Computed values

A neutral Se-on-Br antisite in AuSe6Br2 [P-1] (27-atom cell, from the pure elements) was studied in SevenNet-0 (machine-learned potential) (remark: doubtful: it includes the strain energy of another functional's geometry), where its formation energy equals 0.59 eV. Within EAM (force field), cubic ZrTiMoPd [#216] (remark: without LO-TO splitting) is found to have a highest zone-center phonon of 213 cm⁻¹.